| Formula | Space group | Case | Functional | Remark | Result | measured |
|---|---|---|---|---|---|---|
| ilmenite-type magnesium metagermanate | - | substitutional Au impurity at the Mg site (AuMg), 1 in 8 | r2SCAN+D3(BJ) | - | cell spin magnetic moment 1 Bohr magnetons; highest spin magnetic moment among all atomic sites 0.501 Bohr magnetons | - |
| cubic Laves phase NbCr2 | - | substitutional Ta impurity at the Cr site (TaCr), 1 in 16 | LDA | - | density of states within about 0.4 eV of the Fermi energy 1.104 states/eV per atom | - |
| BaMg2MnSe4 | P21/m | neutral Se monovacancy (VSe) (next to 4 Mg), 32-atom cell | HSE06 | - | calculated maximum gap around the Fermi energy 2.056 eV; calculated energy gap between occupied and unoccupied states 0.000 eV; cell spin magnetic moment 0.000 Bohr magnetons; highest spin magnetic moment among all atomic sites 4.282 Bohr magnetons | - |
| AgCu7 | Fmmm | Zn substituting for Ag, 1 in 4 | LDA | - | density of states within about 0.4 eV of the Fermi energy 0.289 states/eV per atom | - |
| Ni8Ga2Sb | - | (001)-cut slab, about 11 Å thick (on the ordered crystal's own axes), with Pt for the outermost Ni | PBEsol | - | density of states within about 0.2 eV of the Fermi energy 0.846 states/eV per atom | - |
| TaW2Mo3 | P4/mmm | neutral W-on-Ta antisite, 24-atom cell | HSE06 | - | density of states within about 0.4 eV of the Fermi energy 0.389 states/eV per atom | - |
| monoclinic indium orthotantalate | - | substitutional Pt impurity at the Ta site (PtTa), 25% Pt | TASK | - | calculated maximum gap around the Fermi energy 2.344 eV; calculated energy gap between occupied and unoccupied states 0.277 eV | - |
| Fe2Co3Pt5(110) | P4/mmm | 7.6 Å film | r2SCAN | - | calculated energy gap 0.00 eV | - |
| MgMnAu2(110) | P4/mmm | 11.3 Å film | LDA | - | magnetization M 1.03 μB/atom | - |
| InAsS | P21/m | substitutional Si impurity at the In site (SiIn), 1 in 8 | PBEsol | - | a-axis lattice constant 3.954 Å; unit-cell parameter b 3.811 Å; cell length c 8.373 Å; mean distance between the dopant and its 6 nearest neighbours 2.549 Å; atomic volume change ΔΩ/Ω0 -0.974 % | - |
| SnPtS2Se2 | Cm | 2D slab, 1 layer | HSE06+D3 | doubtful | conduction band minimum below the vacuum level 4.32 eV | - |
| PdCu2Sn2(11-20) | P-6m2 | 6.6 Å film | r2SCAN | - | mean distance to the closest neighbouring atom 2.604 Å; film thickness (nucleus to nucleus) 5.172 Å; shortest interatomic distance d_min 2.541 Å | - |
| CaPd2Zn2 | I4/mmm | neutral B at an interstitial site (B(i)), 30-atom cell | PBEsol | - | density of states within about 0.4 eV of the Fermi energy 0.365 states/eV per atom | - |
| AlB3N3As | Pm | neutral N monovacancy (VN) (site 1 of 3), 32-atom cell, from the pure elements | PBEsol | - | energy of formation 2.99 eV | - |
| RbNaTlBi | R3m | - | LDA | - | CBM effective mass 0.28 mₑ | - |
| CuCo2Sn2 | Pmma | substitutional Al impurity at the Sn site (AlSn) (6-fold site), 25% Al | r2SCAN | - | density of states within about 0.4 eV of the Fermi energy 0.566 states/eV per atom; spin polarization ratio near the Fermi energy -24.31 %; cell spin magnetic moment 3.121 Bohr magnetons; highest spin magnetic moment among all atomic sites 0.935 Bohr magnetons | - |
| CaY2Se4 | Imma | - | HSEsol+SOC | - | calculated energy gap 1.74 eV | - |
| Ca5Mg4Y(101) | P4/mmm | 3.8 Å film | HSE06 | - | workfunction 3.05 eV | - |
| TaNb2ReS8 | Imm2 | substitutional Se impurity at the S site (SeS) (site 3 of 4), 1 in 16 | r2SCAN+D3(BJ) | doubtful: the cells may differ in a second way, such as a distortion that only some of them made, so their differences needn't come from the stated change | density of states within about 0.4 eV of the Fermi energy 0.346 states/eV per atom | - |
| La2Rh4ZnGa3 | P-4m2 | neutral Rh monovacancy (VRh) (site 2 of 3), 30-atom cell, from the pure elements | r2SCAN | - | energy of formation 1.90 eV | - |
| Pt4NiAl4Co | Amm2 | - | EAM (force field) | doubtful: it relaxed to a cell whose proportions differ from the given one's by over 8% | bulk elastic modulus 186 GPa | - |
| In2Al3GaAs4Sb2 | P1 | - | optB88-vdW | doubtful: it includes the strain energy of another functional's geometry | heat of formation -0.31 eV per atom | - |
| KCr5S8 | C2/m | neutral native K interstitial (K(i)), 28-atom cell | PBEsol | not the ground state | cell spin magnetic moment 29 Bohr magnetons; highest spin magnetic moment among all atomic sites 2.682 Bohr magnetons | - |
| FeRh4 | I4/mmm | substitutional Co impurity at the Fe site (CoFe), 1 in 5 | r2SCAN | not the ground state | a-axis lattice constant 2.695 Å; cell length c 18.57 Å; mean distance between the dopant and its 12 nearest neighbours 2.614 Å; atomic volume change ΔΩ/Ω0 -0.268 % | - |
| hexagonal YGaO3 | P63cm | - | r2SCAN | - | a-axis lattice constant 6.052 Å; cell length c 11.62 Å | a = 6.065, c = 11.615 Å (high-temperature hexagonal, LuMnO3 type, quenched from 1950 C) |
| FeNiPt5 | Imm2 | - | EAM (force field) | - | cell volume per atom 13.7 A^3/atom | - |
| Ca2CuO3 | Immm | (100) surface, 8.1 Å film | r2SCAN | - | surface energy 1.68 J m-2 | - |
| V4NiGa(010) | Cmmm | 18.6 Å film | HSE06 | - | density of states within about 0.2 eV of the Fermi energy 0.641 states/eV per atom | - |
| Sc3PdGa5 | P-62m | substitutional Pb impurity at the Ga site (PbGa) (12-fold site), 6.67% Pb | r2SCAN+SOC | - | density of states within about 0.4 eV of the Fermi energy 0.307 states/eV per atom | - |
| Ga5AlAs4Sb2 | Pmm2 | - | r2SCAN | - | a-axis lattice constant 4.125 Å; unit-cell parameter b 4.127 Å; cell length c 17.46 Å | - |
| AuZn4Ga | P4/mmm | substitutional Si impurity at the Ga site (SiGa), 1 in 4 | r2SCAN-L | - | density of states within about 0.4 eV of the Fermi energy 0.254 states/eV per atom | - |
| Zr3C2N | - | (10-10)-cut slab, about 8 Å thick ({211} on the underlying cubic axes), with O for the outermost C | HSE06 | - | density of states within about 0.2 eV of the Fermi energy 0.351 states/eV per atom | - |